Calculations on 1T-hafnium disulphide with GW (G₀W₀@PBEsol) yield a calculated electronic band gap of 1.68 eV. Experiment gives it a band gap of 1.96 eV.

Calculations on HfTiO4 (space group Pmmn) with DFT-PBEsol yield a volume per atom of 10.2 Å³/atom.

With PET-OMAD-S (machine-learned potential), we obtain for Ta4NbC5 (space group C2/m) (remark: without LO-TO splitting) a maximum zone-center phonon frequency (no LO-TO splitting) of 671 cm-1.

Calculations on Li2ScYS4 (space group C2/m) (in the unit cell of Li2ScBiS4) with DFT (r2SCAN) (remark: doubtful) yield a CBM effective mass of 0.58 m_e.